Within DFT-PBEsol, FeCuO3 (R-3) (remark: not the ground state) is found to have a volume of 9.2 Å³/atom. Within r²SCAN+rVV10, a substitutional carbon impurity at the germanium site (CGe) (site 1 of 2) in germanium diselenide (Fdd2, #43) (1 in every 12 substituted) is found to have a calculated widest gap near the Fermi level of 1.569 eV and a calculated gap between filled and empty levels of 1.569 eV. Experimentally, undoped GeSe2 (amorphous) has an optical gap of 2.18 eV (298 K, Tauc gap). Within DFT-PBEsol, a substitutional zinc impurity at the cobalt site (ZnCo) in Co2NiAgAl4 (C2/m, #12) (1 in every 8 substituted) is found to have a density of states within about 0.4 eV of the Fermi level of 0.469 states/eV per atom, a spin polarisation near the Fermi level of -0.78 %, a net spin moment of the cell of 0.603 μB and a largest spin moment on one atom of 0.165 μB. A (100)-oriented film of Hf4Se (about 8 Å thick, with zirconium in place of the outermost hafnium) was studied in hybrid DFT (HSE06), where its density of states within about 0.2 eV of the Fermi level equals 0.749 states/eV per atom. InSnGaTe3 (Fmm2, #42) was studied in DFT (LDA), where its volume equals 27.9 Å³/atom. A neutral Ga vacancy (site 1 of 3) in ZrCu6Ga6 (C2/m) (26-atom cell) was studied in BEEF-vdW, where its density of states within about 0.4 eV of the Fermi level equals 0.355 states/eV per atom. Ga4AlIn3As4Sb4 (Cm, #8) was studied in DFT (r2SCAN), where its energy of formation equals -0.11 eV/atom. Within DFT (r2SCAN), the (100) face of SrBe2PAs (I4mm, #107) (film thickness 5.6 Å) (remark: doubtful: the cells may differ in a second way, such as a distortion that only some of them made, so their differences needn't come from the stated change) is found to have an ionization energy of 3.91 eV. Within DFT-PBEsol, Sc5Zn4Al (P4/mmm) is found to have an energy of formation of -0.41 eV/atom. Within DFT (r2SCAN), Sc5CO5 (C2/m, #12) is found to have an energy of formation of -3.12 eV/atom. Within DFT (r2SCAN), Ir3Pt (I4/mmm, #139) is found to have a density of states within about 0.4 eV of the Fermi level of 1.060 states/eV per atom. A neutral silicon vacancy (VSi) in Nb4InSiC2 (P-6m2, #187) (32-atom simulation cell, with respect to the elemental phases) was studied in hybrid DFT (HSE06) (remark: doubtful: it includes the strain energy of another functional's geometry), where its defect formation energy equals 2.08 eV. Within HISS, neutral yttrium on the scandium site (YSc) (site 1 of 2) in YSc7N8 (Fm-3m, #225) (calculated in a cell of 32 atoms) is found to have a calculated widest gap near the Fermi level of 1.425 eV and a calculated gap between filled and empty levels of 1.425 eV. A neutral zirconium vacancy (VZr) (4-fold site) in LaZr2NbO8 (C2, #5) (calculated in a cell of 24 atoms) was studied in DFT (r2SCAN), where its calculated widest gap near the Fermi level equals 1.540 eV and its calculated gap between filled and empty levels equals 0.000 eV. Sc3RuCoAl3Ga (P-6, #174) was studied in MACE-MPA-0 (machine-learned potential), where its elastic Debye temperature equals 442.5 K. Within hybrid DFT (HSE06), a substitutional selenium impurity at the copper site (SeCu) (site 2 of 2) in BaCu3O4 (Cmmm, #65) (1 in every 12 substituted) (remark: doubtful) is found to have a calculated widest gap near the Fermi level of 1.940 eV, a calculated gap between filled and empty levels of 1.940 eV, a net spin moment of the cell of 3 μB and a largest spin moment on one atom of 0.663 μB.